compound  space group  system  theory  remark  specific surface energy [J m⁻²]
Ni₃Pt₄(103) surface  I4/mmm  -  DFT-r2SCAN  -  2.08
ZrNb₃Mn₆Si₂(112̄2) surface  P3m1  -  DFT-r2SCAN  -  2.11
ScNi₄P₂(311) surface  P4₂/mnm  spin polarization neglected  DFT-r2SCAN  -  1.92
Mo₂O₃(211) surface  Pbcn  -  DFT-r2SCAN  -  1.69
BeScON(011̄2) surface  P3m1  -  DFT-r2SCAN  -  1.29
Ti₃N₂(011̄2) surface  R3̄c  -  DFT-r2SCAN  -  2.27
CaMnFeNbN₄(100) surface  P4̄2₁m  -  DFT-r2SCAN  -  1.51
Cr2TiNb16VO14  P4/mmm  (001) surface, no spin  DFT-PBEsol  -  1.28
BaCl2  I41/amd  (112) surface  r2SCAN+rVV10  perhaps lowered by a distortion  0.26
Ag₂Cu(SO₄)F₂(021) surface  Cm  -  DFT-r2SCAN  -  0.31
Sr₂RhO₅(100) surface  P2₁/c  -  DFT-r2SCAN  -  0.63
inverse Heusler Mn₂NiSn(110) surface  -  -  DFT-r2SCAN  -  1.10